First-principles data

formula & symmetry & system & functional & remark & result \\
\hline
CdI2-type SiS$_2$ & P$\bar{3}$m1, trigonal & - & RPA@r²SCAN & - & ΔE relative to I$\bar{4}$2d 78.60 meV/atom \\
cubic SnNiNb & F$\bar{4}$3m, cubic & - & r2SCAN & - & electron-phonon coupling constant λ 0.737; electron mean free path (EMFP) at 300 K 1.599 nm \\
tetragonal ZrCdCs$_2$O$_4$ & I$\bar{4}$, tetragonal & - & AK13 & doubtful & harmonic mean of the directional hole effective masses 2.838 m_0 \\
trigonal RhAgRb$_2$H$_6$ & P$\bar{3}$m1, trigonal & -4.5% (0001) biaxial strain & optB88-vdW & - & atomic volume 15 Å³/atom \\
orthorhombic Ga$_3$SeP$_2$ & Immm, orthorhombic & - & r2SCAN & - & bulk modulus 91 GPa \\
rhombohedral Zn$_4$Fe$_2$Mn & R$\bar{3}$m, rhombohedral & - & PBEsol & - & atomic volume 12 Å³/atom \\
monoclinic ordered MoSe$_{0.5}$Te$_{1.5}$ & Pm, monoclinic & -3% axial strain in the [100] direction & rVV10 & - & density of states N(E) averaged over approximately E$_F$ ± 0.2 eV 0.243 states/eV per atom; E$_{strain}$ 8.032 meV/atom; uniaxial tensile stress (negative in compression) -3.420 GPa \\
tetragonal TiW$_3$CN$_3$ & P4mm, tetragonal & cell parameters taken from Hf$_3$TiCN$_3$ & r²SCAN+SOC & - & density of states N(E) averaged over approximately E$_F$ ± 0.2 eV 0.507 states/eV per atom \\
Au3AgZn2 & P4/mmm & on the lattice of Au3AgCu2 & PBEsol & - & density of states N(E) averaged over approximately E$_F$ ± 0.2 eV 0.299 states/eV per atom \\
trigonal Sn$_2$GeSTe$_2$ & P3m1, trigonal & external pressure of 8 GPa & LDA & - & atomic volume 24 Å³/atom \\
rhombohedral Zn$_6$MgTe$_7$ & R3m, rhombohedral & - & PET-OMat-S (machine-learned potential) & - & elastic stiffness c44 14.95 GPa; ν (Hill average) 0.307; longitudinal wave speed c$_L$ in a polycrystal 3.485 km/s; v$_t$ (polycrystal) 1.839 km/s; elastic Debye temperature θ$_D$ 196.5 K \\
trigonal ordered NbMoS$_{0.5}$Se$_{3.5}$ & P3m1, trigonal & - & r²SCAN+rVV10 & - & enthalpy of formation -0.9 eV/atom \\
rhombohedral RuLiCl$_6$ & R$\bar{3}$, rhombohedral & - & PBEsol & not the ground state & net magnetic moment μ 0.4 μ_B/atom \\
cubic AlZr$_4$N$_3$ & Pm$\bar{3}$m, cubic & - & r2SCAN & without LO-TO splitting & highest-frequency Γ mode without LO–TO splitting 541 cm⁻¹ \\
TaTiV2N4 & Pmm2 & - & HSE06 & - & enthalpy of formation -1.3 eV/atom \\
orthorhombic PtRu$_3$Zr$_2$Si$_3$ & Amm2, orthorhombic & - & WC & - & calculated electronic band gap 0.0 eV \\